Simulation summary

When MoSe3TeW (Pm) is calculated with rVV10 (remark: doubtful), the electron effective mass is 0.64 m_e. When IrKSe2 (P-3m1) is calculated with r2SCAN+D3(BJ)-ATM, the electron effective mass is 0.38 m_e. We ran GGA-PBEsol on Mg2AlGa3O8 (R-3m) and found that its electron effective mass is 0.30 m_e. When CdO3Sn (R3c) is calculated with r²SCAN, the electron effective mass is 0.19 m_e.